AgAuCl4, 2D sheet / GAM / EA 5.92 eV
RbSnCl3 (001) surface (P2_1/m), 7.8 Å thick layer / r²SCAN / EA 1.59 eV